Calculated properties

r2SCAN predicts that the (010) surface of Zr3CoBi [P2_1/m] (7.9 Å thick) has a near-Fermi-level density of states (DOS, window half-width ≈ 0.2 eV) of 0.884 states/eV per atom.

r2SCAN predicts that CaTaGe [P4/nmm] has a near-Fermi-level density of states (DOS, window half-width ≈ 0.2 eV) of 0.471 states/eV per atom.

r2SCAN+rVV10 gives the (010) surface of NiAsS (nickel arsenic sulfide) [Pca2_1] (11.2 Å thick) a near-Fermi-level density of states (DOS, window half-width ≈ 0.2 eV) of 0.550 states/eV per atom.

r2SCAN+D3(BJ)-ATM+SOC gives TaMoSe4 [Pm] a near-Fermi-level density of states (DOS, window half-width ≈ 0.2 eV) of 0.478 states/eV per atom.

AM05 predicts that the (11-20) surface of Fe2Co2Ni [R3m] (3.7 Å thick) has a near-Fermi-level density of states (DOS, window half-width ≈ 0.2 eV) of 1.323 states/eV per atom, a spin polarization ratio near the Fermi energy of -68.81 % and a highest spin moment of any atom of 3.016 μ_B.

PBEsol predicts that the (110) surface of Sc2Ag3 [I4/mmm] (4.9 Å thick) has a near-Fermi-level density of states (DOS, window half-width ≈ 0.2 eV) of 0.924 states/eV per atom.

HSE12 gives the (100) surface of MgIrGe [P4/nmm] (8.2 Å thick) a near-Fermi-level density of states (DOS, window half-width ≈ 0.2 eV) of 0.244 states/eV per atom.

HSE06 gives ZrCd3 [Pm-3m] a near-Fermi-level density of states (DOS, window half-width ≈ 0.2 eV) of 0.675 states/eV per atom and a ⟨v_F⟩ of 4.714 10⁵ m/s.

LDA gives the (100) surface of ScZrIn [I4mm] (6.6 Å film) a near-Fermi-level density of states (DOS, window half-width ≈ 0.2 eV) of 1.471 states/eV per atom.

PBEsol predicts that the (100) surface of Ag4Zn2Ga5 [C2/m] (9.5 Å thick) has a near-Fermi-level density of states (DOS, window half-width ≈ 0.2 eV) of 0.312 states/eV per atom.

PBEsol predicts that Nb3VN4 [P3m1] has a near-Fermi-level density of states (DOS, window half-width ≈ 0.2 eV) of 0.392 states/eV per atom.

HSE06 gives the (001) surface of PdNi2B [Cmcm] (13.3 Å thick) a near-Fermi-level density of states (DOS, window half-width ≈ 0.2 eV) of 0.361 states/eV per atom.